Calculated properties

formula  system  theory  remark  electronic energy of the transition state relative to the separated reactants (3 Ge-O bonds form, Ge-Ge breaks, O-O breaks and H transfer) [kJ/mol]
aqueous germanium–germanium bond oxidation in the Ge(GeH3)2F–GeH3 cluster model of Ge with peracetic acid as the oxidant  3 further explicit waters, etchant at 1 mol/L, one-step oxidation  ωB97M-V/SMD//B3LYP-D4  this method missed its lab check; probably too high, as this functional overestimates saddles with a long O-O bond  72.6